First-principles data

Task: estimate the r2SCAN+SOC result for La4N2S3 in Pnnm.
Answer: 900 K intrinsic carrier concentration 3.1e+16 per cm³

Task: estimate the HSE06+SOC result for SrWN3 in P1.
Answer: 900 K intrinsic carrier concentration 3.1e+15 per cm³

Q: What does HSE06+SOC give for In2SiS3 in P-1?
A: The 900 K intrinsic carrier concentration is 2.4e+15 per cm³.

Q: What does HSE06+SOC give for β-ruthenium tetraphosphide?
A: The 900 K intrinsic carrier concentration is 1.6e+15 per cm³.

Task: estimate the r2SCAN+SOC result for Ba3Mg2Cu2P4 in P-3m1 (remark: The undoped crystal's own electrons and holes change the coefficient by 10 μV/K or more up to 10¹⁸ per cm³ at 300 K, up to 10¹⁹ at 600 K and up to 10²⁰ at 900 K, and the second set's often at heavier doping and lower temperature too. Those values hang on the gap, and on giving electrons and holes the same relaxation time. r2SCAN usually makes a gap too narrow. HSE06 gives these bands a gap of 0.72 eV).
Answer: 300 K intrinsic carrier concentration 2.4e+17 per cm³, 600 K intrinsic carrier concentration 7.2e+18 per cm³ and 900 K intrinsic carrier concentration 2.8e+19 per cm³

Q: What does r2SCAN+SOC give for Ba3ThSe7 in Imm2 (remark: The undoped crystal's own electrons and holes change the coefficient by 10 μV/K or more up to 10¹⁹ per cm³ at 900 K, and the second set's often at heavier doping and lower temperature too. Those values hang on the gap, and on giving electrons and holes the same relaxation time. r2SCAN usually makes a gap too narrow. HSE06 gives these bands a gap of 1.72 eV)?
A: The 600 K intrinsic carrier concentration is 2.9e+15 per cm³ and the 900 K intrinsic carrier concentration is 2.5e+17 per cm³.

Q: What does r2SCAN+SOC give for SnP3 in R-3m (remark: The undoped crystal's own electrons and holes change the coefficient by 10 μV/K or more up to 10²¹ per cm³ at 300 K, up to 10²¹ at 600 K and up to 10²¹ at 900 K, and the second set's often at heavier doping and lower temperature too. Those values hang on the overlap, and on giving electrons and holes the same relaxation time. r2SCAN can close a real gap. HSE06 gives these bands no gap)?
A: The 300 K intrinsic carrier concentration is 2.7e+21 per cm³, the 600 K intrinsic carrier concentration is 2.7e+21 per cm³ and the 900 K intrinsic carrier concentration is 2.7e+21 per cm³.

Q: What does r2SCAN+SOC give for BaCaZnTe3 in Cmcm?
A: The 900 K intrinsic carrier concentration is 6.4e+15 per cm³.

Q: What does r2SCAN+SOC give for Ag3NbSe2S2 in Cmm2?
A: The 900 K intrinsic carrier concentration is 1.1e+16 per cm³.

Task: estimate the r2SCAN+SOC result for Cu2ZnSnSeS3 in P1 (remark: The undoped crystal's own electrons and holes change the coefficient by 10 μV/K or more up to 10¹⁹ per cm³ at 600 K and up to 10¹⁹ at 900 K, and the second set's often at heavier doping and lower temperature too. Those values, of which some even have their sign reversed, hang on the gap, and on giving electrons and holes the same relaxation time. r2SCAN usually makes a gap too narrow. HSE06 gives these bands a gap of 1.16 eV).
Answer: 300 K intrinsic carrier concentration 3.5e+15 per cm³, 600 K intrinsic carrier concentration 5.2e+17 per cm³ and 900 K intrinsic carrier concentration 4.2e+18 per cm³

Task: estimate the HSE06+SOC result for Sb2SeS2 in C2/m.
Answer: 900 K intrinsic carrier concentration 2.5e+16 per cm³

Task: estimate the r2SCAN+SOC result for Ag2CuAsS4 in I-4 (remark: The undoped crystal's own electrons and holes change the coefficient by 10 μV/K or more up to 10¹⁸ per cm³ at 600 K and up to 10¹⁹ at 900 K, and the second set's often at heavier doping and lower temperature too. Those values, of which some even have their sign reversed, hang on the gap, and on giving electrons and holes the same relaxation time. r2SCAN usually makes a gap too narrow. HSE06 gives these bands a gap of 1.34 eV).
Answer: 300 K intrinsic carrier concentration 1.9e+14 per cm³, 600 K intrinsic carrier concentration 1.8e+17 per cm³ and 900 K intrinsic carrier concentration 3.2e+18 per cm³

Q: What does r2SCAN+SOC give for Ca2CdAs2 in Cmc21?
A: The 900 K intrinsic carrier concentration is 1.2e+16 per cm³.

Q: What does r2SCAN+SOC give for Hg4CdTeSe4 in I-4m2 (remark: The undoped crystal's own electrons and holes change the coefficient by 10 μV/K or more up to 10¹⁹ per cm³ at 300 K, up to 10²⁰ at 600 K and up to 10²⁰ at 900 K, and the second set's often at heavier doping and lower temperature too. Those values, of which some even have their sign reversed, hang on the gap, and on giving electrons and holes the same relaxation time. r2SCAN can close a real gap)?
A: The 300 K intrinsic carrier concentration is 2.8e+18 per cm³, the 600 K intrinsic carrier concentration is 9.4e+18 per cm³ and the 900 K intrinsic carrier concentration is 1.9e+19 per cm³.

Q: What does HSE06+SOC give for Rb2Se2 in P-62m?
A: The 900 K intrinsic carrier concentration is 4.5e+15 per cm³.

Q: What does r2SCAN+SOC give for MgB9N in R-3m?
A: The 900 K intrinsic carrier concentration is 1.2e+15 per cm³.